Calculated properties

HISS + transition-state theory with a kT/h prefactor run on threefold-coordinated O with a dangling bond (bonded to three Hf) near the a-HfO2/monolayer-MoS2 interface, 1.4 Å into the amorphous HfO2 from interface 2, total charge 0, reaction: O-H → bare O + H on a nearby anion (remark: one path at one site in one model; not checked against measurements) finished: log10 of the ZPE-corrected forward rate constant in s⁻¹ at 125 °C = 10.0, log10 of the ZPE-corrected forward rate constant in s⁻¹ at 400 °C = 11.4, common logarithm of the zero-point-corrected back-reaction rate in s⁻¹ at 125 °C = 8.7, common logarithm of the zero-point-corrected back-reaction rate in s⁻¹ at 400 °C = 10.7
PBEsol (partly with r²SCAN force constants) + T-matrix and Boltzmann transport run on 4H-SiC in P63mc, Ta on C's site, 4H polytype, quasi-cubic (k) C site, charge +3, Ta relaxed off the site, like an interstitial beside a vacancy, no free-carrier scattering, 1e20 defects/cm³ (remark: the same calculation in r2SCAN missed its lab check on dopants that give free carriers; from a small supercell, whose images affect the defect strongly) finished: avg. phonon-defect scattering rate (ΔM only, f = 2 THz) = 5.0 ns⁻¹, avg. phonon-defect scattering rate (ΔM only, f = 3 THz) = 69 ns⁻¹, avg. phonon-defect scattering rate (ΔM only, f = 4 THz) = 760 ns⁻¹, avg. phonon-defect scattering rate (ΔM only, f = 6 THz) = 120 ns⁻¹, avg. phonon-defect scattering rate (ΔM only, f = 8 THz) = 60 ns⁻¹, avg. phonon-defect scattering rate (ΔM only, f = 12 THz) = 86 ns⁻¹
transition-state theory with Eckart tunneling on r²SCAN-D4//ωB97X-D3(BJ) run on RuCl2(CO)2 + N2O → RuOCl2(CO)2 + N2 (O transfer, gas phase) (remark: the same calculation in ωB97M-V missed its lab check on rates; a far lower saddle may exist) finished: log10 k at 100 °C (high-pressure limit, k in cm³ molecule⁻¹ s⁻¹) = -23.9, log10 k at 200 °C (high-pressure limit, k in cm³ molecule⁻¹ s⁻¹) = -21.6, log10 k at 300 °C (high-pressure limit, k in cm³ molecule⁻¹ s⁻¹) = -20.1, log10 k at 400 °C (high-pressure limit, k in cm³ molecule⁻¹ s⁻¹) = -18.9
PBEsol ΔSCF on r²SCAN geometries run on beta-Ga2O3 in C2/m, Pd on Ga's site, charge +1, on the Ga site with 6 O at 1.94 to 2.07 Å, atom: Ga with 6 O at 1.91 to 2.12 Å, 3.1 Å from the defect (remark: such values missed their lab check, which had only other elements) finished: gallium 2p core-electron binding energy minus its value at the same site in the defect-free lattice = 0.38 eV, Ga 2p binding energy minus its site-averaged value in the defect-free lattice = 0.31 eV
PBE0-D3(BJ)//ωB97X-D3(BJ) run on gas-phase oxidative addition of CH3CH2I to IrCl(CO)2 to form Ir(C2H5)ClI(CO)2 (remark: the same calculation in ωB97M-V missed its lab check on activation energies; backside and radical paths weren't searched) finished: enthalpy of activation at 298 K (singlet pathway, from separated reactants) = 0.9 kJ mol⁻¹
hybrid DFT (HSE06) run on zinc-blende GaP in F-43m, Ge migration by the interstitial mechanism, path: the lowest for long-range travel, charge +2 (remark: a rival form or path lies close; not checked against measurements) finished: lowest principal value of the elastic dipole difference, saddle point minus orientation-averaged ground state (positive = expansive) = -4.1 eV, intermediate principal component of the activation elastic dipole, saddle point minus orientation-averaged ground state (positive if it expands the crystal) = -1.5 eV, largest principal value of the saddle-point elastic dipole tensor relative to the orientationally averaged ground-state dipole tensor (positive for lattice expansion) = 10.7 eV
optB86b-vdW run on a parallel bilayer of H-WTe2 on HfS2 sliding from AbC AbA to AbC BcB stacking, sites lettered from the bottom, anions in capitals, strained to a common lattice (remark: not checked against measurements) finished: a = 3.567 Å
r²SCAN+rVV10 run on hydroxylated α-Al2O3(0001), with 15.3 bridging OH per nm², reaction O-AlEt2* + O3 → O-AlEt(CH2CH2-OOOH)* (oxidant's insertion; following O-H* + AlEt3 → O-AlEt2* + C2H6; the grafted Al is bonded to one O and one OH of the surface), 1.37 nm² cell (remark: not checked against measurements; a barrierless path may exist; a lower path may exist; one determinant describes ozone poorly) finished: ETS relative to separated reactants = -0.37 eV, reverse barrier height Eb,rev = 1.94 eV
DFT (r2SCAN) run on S impurity in the Σ5 (001) twist GB of fcc Rh, solute on the Rh site 0.8 Å away from the interface plane, boundary area of 0.72 nm² per solute atom (remark: this method missed its lab check) finished: segregation energy relative to a substitutional site in bulk Rh (negative = favorable segregation) = -1.37 eV
RPBE//rev-vdW-DF2 run on dissociation of adsorbed MoO2I2 into adsorbed MoO2I and I on I-precovered Mo(321) (5.4 I atoms per nm²), slab cell with a surface area of 1.11 nm² (remark: the layer rearranges into a higher form than its reference, and a lower one may exist; the saddle has no imaginary mode on a rigid slab) finished: ETS − EIS, with the adsorbed reactant as initial state = 1.40 eV
ωB97X-D3(BJ) run on intermediate of the gas-phase oxidative addition Ru(acac)2(CO) + N2H4 → Ru(acac)2(NH2)2(CO), singlet, with both the old and the new bonds; acac: acetylacetonate finished: molar entropy at 298 K and 1 bar referenced to the isolated reactants = -164.6 J/(mol K), net Hirshfeld charge on the first reactant moiety = -0.37 e
HSE06 on r²SCAN+rVV10 geometries run on rs-Zn0.67Mg0.33O doped with 8.33 cat.% Na and compensated by V_O on 4.17% of the O sites, cell and ions relaxed to zero stress, single Zn28Mg16Na4O46 SQS cell (remark: not checked against measurements) finished: VBM position with the wurtzite VBM as zero, anion-aligned = 0.39 eV, conduction band minimum relative to that of the wurtzite phase, anion-aligned = 0.04 eV